First-principles data

[r²SCAN+rVV10] GaRhSe3 (space group #160), (0001) slab (remark: may be polar): surface formation energy = 0.25 J m-2